ZnAlAsSe [R3m] (-1.5% (0001) biaxial strain, out-of-plane dimension fixed) was studied in r²SCAN, where its calculated band gap equals 2.10 eV.

infinite-layer SrCuO2 was studied in r²SCAN, where its phonon-limited basal-plane resistivity at room temperature equals 7.219 μΩ-cm, its phonon contribution to the c-axis resistivity at room temperature equals 849.6 μΩ-cm, its λ equals 0.151 and its electron MFP at room temperature equals 20.36 nm.

ordered VMo0.75W0.25 [Fmmm] was studied in HSEsol, where its average DOS within approximately ±0.4 eV of the Fermi level equals 0.722 states/eV per atom, its maximum zone-centre vibrational frequency of the computational cell equals 319.3 cm^-1 and its ΔE_mix vs. Cmmm VMo and Cmmm VW equals 1.221 meV/atom.

Mn2CoAl [F-43m] (+3% biaxial strain in the (110) plane) was studied in WC, where its max. atomic spin moment ms equals 3.170 μB.

zinc-blende BeSe [F-43m] (+2.4% biaxial strain in the (111) plane) was studied in PBEsol on HSE06 bands+SOC, where its isotropically averaged electron mobility μe at room temperature equals 355.1 cm²/(V s), its average electron mobility μe parallel to the strain plane at room temperature equals 361.5 cm²/(V s), its μn (300 K, normal to strain plane) equals 342.1 cm²/(V s), its hole mobility μh at room temperature (averaged over directions) equals 261.3 cm²/(V s), its mean μp within the strained plane at room temperature equals 151.6 cm²/(V s) and its hole mobility perpendicular to the strained plane at room temperature equals 480.7 cm²/(V s).

Ba3PtO4 [I4/mmm] was studied in PBEsol, where its lowest q = 0 optical phonon frequency ν_opt (minus sign if imaginary) equals 12.16 cm^-1.

Sc2CuAl3 [Cm] was studied in r²SCAN, where its λ equals 0.516 and its electron MFP at room temperature equals 4.461 nm.

CuInSn [Ima2] was studied in PBEsol, where its average DOS within approximately ±0.2 eV of the Fermi level equals 0.372 states/eV per atom.

Within r²SCAN, ordered Na0.5Rb0.5SrCl3 [R3] is found to have a lowest q = 0 optical phonon frequency ν_opt (minus sign if imaginary) of 53.70 cm^-1, an average electronic part of the relative permittivity of 2.394, a long-wavelength refractive index n∞ averaged over polarisation directions of 1.547 and an optical birefringence (extraordinary minus ordinary) of -0.004.

Within r²SCAN+D3(BJ), Li2ThBr6 [P-31m] is found to have a lowest q = 0 optical phonon frequency ν_opt (minus sign if imaginary) of 43.62 cm^-1.

Within r²SCAN+D3(BJ)-ATM, Ba4BiCl5 [Immm] is found to have an E_form of -2.50 eV atom⁻¹.

barium orthogermanate (Ba2GeO4) [I4/mmm] (ε_[001] = -1%, uniaxial) was studied in HISS, where its calculated minimum direct band gap equals 5.761 eV, its E(ε) − E(0) equals 0.645 meV/atom and its applied uniaxial stress (σ > 0 for tension) equals -1.447 GPa.

Within r²SCAN+SOC, Zr5In [Cmmm] (remark: doubtful: the average over energy may be far from the value at the Fermi level itself, and can even change the other way) is found to have an average DOS within approximately ±0.2 eV of the Fermi level of 1.105 states/eV per atom.

Be4TeO3 [Amm2] was studied in SOGGA11-X, where its median photon energy hν for optical transitions equals 9.549 eV.

Within CHGNet 0.3.0 (machine-learned potential), Mg2ScSn [P4/mmm] (remark: without LO-TO splitting) is found to have a highest phonon wavenumber at q = 0 (without LO–TO splitting) of 128 cm^-1.

Within HSE06, SrInN [P4/nmm] is found to have a mean atomic volume of 20.8 Å³/atom.

Zr2Cu3Si [R-3m] was studied in r²SCAN, where its net magnetic moment μ equals 0.36 μB/atom.

ScTaC2 [R-3m] was studied in PET-OMat-S (machine-learned potential), where its lowest q = 0 optical phonon frequency ν_opt (minus sign if imaginary) equals 167.8 cm^-1.

Within HSE06, NbNi2In [Fm-3m] is found to have a mean atomic volume of 14.4 Å³/atom.

Within HSE06, MgZn2F6 [P-31m] is found to have a calculated band gap of 6.98 eV.

Na2TaBiO6 [R3] (-0.8% equibiaxial strain in (0001)) was studied in r²SCAN, where its strain along the (0001) plane normal equals 0.769 %.

cubic perovskite BaFeO3 was studied in PBEsol, where its average DOS within approximately ±0.4 eV of the Fermi level equals 0.249 states/eV per atom, its spin polarization near EF equals -22.86 % and its max. atomic spin moment ms equals 2.780 μB.

Y2IrAgC [P4/mmm] was studied in WC, where its calculated band gap equals 0.00 eV.

SrCuSeF [P4/nmm] (+2% [110] uniaxial strain, lateral dimensions fixed) was studied in r²SCAN (remark: without LO-TO splitting), where its highest phonon wavenumber at q = 0 (without LO–TO splitting) equals 301 cm^-1.

InAl3Sb4 [P-43m] (at 1 GPa) was studied in PET-OMat-S (machine-learned potential), where its mean atomic volume equals 31.0 Å³/atom.

Na2AcYS4 [P2/m] (at a pressure of 4.5 GPa) was studied in HSE06, where its mean atomic volume equals 22.9 Å³/atom.

In2AlGaN3Sb [Cm] (lattice parameters set to In2AlGaN3As values) was studied in HSE06, where its calculated band gap equals 0.00 eV.

Cu2TiS3 [C2/m] was studied in HSE06, where its D_calc equals 4.326 g cm⁻³, its average distance from each atom to its closest neighbor equals 2.274 Å, its a equals 17.90 Å, its lattice constant b equals 3.593 Å, its unit-cell edge length c equals 6.480 Å and its lattice parameter β (conventional cell) equals 92.73 degrees.

LiTiPdGa [F-43m] was studied in SOGGA, where its K0 equals 133 GPa.

Within HSE06, Al2SnSe [I-42d] (+3% biaxial strain in the (110) plane, other dimensions held) is found to have a calculated band gap of 1.17 eV.

Ca3MgSe4 [Imm2] was studied in MACE-MPA-0 (machine-learned potential) (remark: doubtful: the cell and its end members may not have kept one structure), where its ΔE_mix vs. P63mc MgSe and P63mc CaSe equals 37.83 meV/atom.

Sc2Pd2ZnAu [Amm2] was studied in PBEsol, where its elastic Debye temperature θD equals 288.8 K.